Calculated properties

* Zr3TiN4H4 (I4mm): PET-MAD-S 1.6 (machine-learned potential) (remark: doubtful: the cell and its end members may not have kept one structure) energy of mixing from ZrNH and TiNH in the P4/nmm structure 9.090 meV/atom
* ZrTi3N4H4 (I4mm, tetragonal): PET-MAD-S 1.6 (machine-learned potential) (remark: doubtful: the cell and its end members may not have kept one structure) energy of mixing from ZrNH and TiNH in the P4/nmm structure 14.21 meV/atom